Calculated properties

hexagonal Hf6NiAl2 (P-62m) by DFT-r2SCAN -> magnetic moment per atom 0.00 μ_B/atom
tetragonal MgIn2Te4 (I-4) by r²SCAN+rVV10, without spin-orbit coupling, at 300 K -> conduction-band density of states effective mass 0.20 m0, hole density-of-states effective mass 1.93 m0
CsSrCl3 (Pnma) by r²SCAN+rVV10 -> B0 24 GPa
tetragonal Ti5Si2Sb(105) surface (I4/mcm) by DFT-r2SCAN -> surface energy 1.94 J/m2